compound, space group, case, theory, remark, work function [eV]
BaPt4In6, I-42m, "(001) surface, 14.9 Å film", optB88-vdW, -, 3.78
Ti7Nb3, -, "(100) film, about 13 Å thick (on the ordered crystal's own axes), with Ta for the outermost Ti", r²SCAN, -, 3.68
intermetallic Mg4CuZn, -, "film with its surfaces parallel to the (100) planes, about 13 Å thick, with Ca for the outermost Mg", optPBE-vdW, -, 3.10
trigonal strontium magnesium gold germanide (SrMgAu2Ge2), "P-3m1, No. 164", "(11-20)-oriented surface, 4.4 Å film", LDA, -, 4.26
tetragonal ordered Zr0.75Ti0.25Rh (110) surface, "P4/mmm, No. 123", 11.0 Å film, optB88-vdW, -, 4.20
cubic intermetallic LiNbFeSn (110) surface, "F-43m, No. 216", 6.5 Å film, GGA-PBEsol, doubtful, 3.72
Ti3Rh, Cmcm, "(001) surface, 4.4 Å film", HSE06, -, 4.02
LaRh2Si2N, I4/mmm, "(100) surface, 4.0 Å film", r²SCAN+SOC, -, 4.15
tetragonal intermetallic MgPd5Al4 (110) surface, "P4/mmm, No. 123", 8.6 Å film, r²SCAN+SOC, -, 4.62
CoAg, P3m1, "(11-20) surface, 8.1 Å film", HSE06, "doubtful: the cells may be in different spin or electronic states, so their differences needn't come from the stated change", 4.04
orthorhombic intermetallic Sc2Pt2Ga (100) surface, "Immm, No. 71", 4.2 Å film, HISS+SOC, -, 3.96
FeIr4Zn, -, "(110) film, about 8 Å thick", LDA, not the ground state, 5.19
cubic intermetallic Ca3Ir4Sn4 (001) surface, "I-43m, No. 217", 8.0 Å film, GGA-PBEsol, -, 4.35
Hf4VC5, -, "(001) film, about 11 Å thick ({100} on the underlying cubic axes)", GGA-PBEsol, -, 4.00
rhombohedral intermetallic NbMo6 (10-10) surface, "R-3, No. 148", 3.4 Å film, HSE12s, -, 4.38
tetragonal nickel germanide (NiGe4), "P4/nbm, No. 125", "(101)-oriented surface, 3.8 Å film", HSE06, doubtful, 4.87
MnIr2Co, I-4m2, "(100) surface, 7.3 Å film", LDA, -, 4.98
monoclinic Co1 Ge1 Sc2 Si1 (010) surface, "C2/m, No. 12", 3.9 Å film, r²SCAN+rVV10, -, 3.99
indium telluride (In2Te), -, "film with its surfaces parallel to the (110) planes, about 12 Å thick, with Au for the outermost In", HSE06, doubtful, 4.32
tetragonal intermetallic Gd2AgZn (110) surface, "P4/mmm, No. 123", 5.1 Å film, r²SCAN+SOC, -, 3.33
Hf2NiSi2, C2/m, "(010) surface, 5.8 Å film", HSE06, -, 4.28
rhombohedral intermetallic Ti3In2 (0001) surface, "R-3m, No. 166", 9.8 Å film, GGA-PBEsol, -, 3.39
intermetallic YNi2Cu4, -, "film with its surfaces parallel to the (101) planes, about 8 Å thick (on the ordered crystal's own axes)", MS-PBEl, -, 4.50
trigonal intermetallic MgScIr2Ga2 (11-20) surface, "P-3m1, No. 164", 8.7 Å film, HSE06, -, 4.37
orthorhombic intermetallic NbPd2 (010) surface, "Immm, No. 71", 5.9 Å film, r²SCAN, -, 4.21
tetragonal intermetallic Ti3Ta2Ru4Co (110) surface, "P4mm, No. 99", 4.3 Å film, HISS, -, 4.40
tetragonal ordered Ag2Te0.5Se2.5 (110) surface, "I4/m, No. 87", 18.5 Å film, r²SCAN, -, 4.97
orthorhombic molybdenum cobalt germanide (MoCoGe), "Pnma, No. 62", "(001)-oriented surface, 6.9 Å film", r²SCAN, -, 4.40
rhombohedral palladium telluride (Pd3Te2), "R32, No. 155", "(0001)-oriented surface, 5.3 Å film", GGA-PBEsol, -, 4.64
P4 S1 Y5, -, "film with its surfaces parallel to the (100) planes, about 9 Å thick ({310} on the underlying cubic axes), with Sc for the outermost Y", GGA-PBEsol, -, 3.83
tetragonal intermetallic IrSn4 (100) surface, "P4/nbm, No. 125", 9.5 Å film, HSEsol, -, 4.38
cubic intermetallic Mg2RhAu (110) surface, "Fm-3m, No. 225", 6.7 Å film, GGA-PBEsol, -, 4.29